DFT results

| formula | case | theory | remark | result |
|---|---|---|---|---|
| Mg substituting for Al at the Σ5 (210)[001] symmetric tilt grain boundary in L12 Al3Sc | substituting for Al 3.9 Å from the boundary plane, one solute atom per 1.12 nm² | DFT-r2SCAN | not checked against measurements | energy of the segregated solute minus that of the solute on a substitutional site in bulk Al3Sc -0.02 eV |
| S substituting for Al at the coincidence interface of Al3Sc(111) with O-terminated α-quartz SiO2(0001) | one solute atom per 0.87 nm², matched at 3:4 surface cells, rotated by 30°, SiO2 strained by 1.7% and 1.7% | RPBE | not checked against measurements; an idealized interface, with no sites tried inside the SiO2; the partner has distorted; a lower structure may exist | solute binding energy at the most stable site relative to a substitutional site in bulk Al3Sc, negative if bound -2.75 eV |
| substitutional S on Sc sites at the Al3Sc(111)/TiN(111) interface (Ti-terminated TiN) | 0.87 nm² of interface per solute atom, surface cell ratio 1:4, relative rotation 0°, residual TiN strain -3.4% / -3.4% | DFT-r2SCAN | not checked against measurements; an idealized interface, with no sites tried inside the TiN | solute binding energy at the most stable site relative to a substitutional site in bulk Al3Sc, negative if bound -2.22 eV |
| P replacing Al at the coincidence heterointerface of Al3Sc(111) and the Ta-terminated (0001) face of WC-prototype TaN | Al replaced by a solute atom 1.1 Å from the interface, coverage one solute per 0.87 nm², 1 and 4 surface cells matched, relative rotation 0°, TaN strained -1.6% and -1.6% | DFT-r2SCAN | not checked against measurements; an idealized interface, with no sites tried inside the TaN | energy of the segregated solute minus that of the solute on a substitutional site in bulk Al3Sc -0.44 eV |